First-principles data

Ta3Pt4 (I4/mmm) / r2SCAN+SOC (remark: doubtful: it includes the strain energy of another functional's geometry) / energy of formation -0.71 eV per atom
Ti₆Ru₅Ir (Immm) / hybrid DFT (HSE06) (remark: doubtful: it includes the strain energy of another functional's geometry) / energy of formation -1.02 eV per atom
Y₃ScIn₄ (P4/mmm) / DFT (PBEsol) / energy of formation -0.54 eV per atom
ScTa₂Ru (Immm) / DFT (LDA) (remark: doubtful: it includes the strain energy of another functional's geometry) / energy of formation -0.24 eV per atom
YMn2Ga4 (I4/mmm) / PET-OMat-S (machine-learned potential) / energy of formation -0.33 eV per atom
SrNi₂Ge₂ (I4/mmm) / PET-OMat-S (machine-learned potential) / energy of formation -0.51 eV per atom
Cd₂Zn₂TeS₃ (Cm) / DFT (PBEsol) / energy of formation -0.57 eV per atom
CaPt₂AlSi (P4/nmm) / r2SCAN+SOC (remark: doubtful: it includes the strain energy of another functional's geometry) / energy of formation -1.07 eV per atom
CsMgTlTe₂ (C2/m) / AM05 (remark: doubtful: it includes the strain energy of another functional's geometry) / energy of formation -0.82 eV per atom
Li10CuAgO8 (C2/m) / WC / energy of formation -1.52 eV per atom
HfZrCSi (P4/mmm) / r2SCAN+SOC (remark: doubtful: it includes the strain energy of another functional's geometry) / energy of formation -0.50 eV per atom
Y₃Sc₇ (C2/m) / r2SCAN+rVV10 / energy of formation 0.08 eV per atom